Simulation summary

r²SCAN gives $\mathrm{N_{i}}$ in palladium (Fm$\bar{3}$m, cubic) (most stable site without zero-point energy, N next to 4 Pd) (remark: run without spin, though r2SCAN would give the crystal moments) a Bader charge of N of -0.61 e and a Bader volume of N of 7.5 Å³.